RuH(PF3)3(a) → Ru(PF3)3(a) + H(a) on the Ru(0001) facet / r²SCAN+rVV10//rev-vdW-DF2 (remark: the same calculation in rev-vdW-DF2 missed its lab check) / activation energy from the adsorbed reactant 0.12 eV
reaction Mo(Cp)* → Mo* + (Cp)* on Mo(321) / RPBE//rev-vdW-DF2 / activation energy from the adsorbed reactant 0.13 eV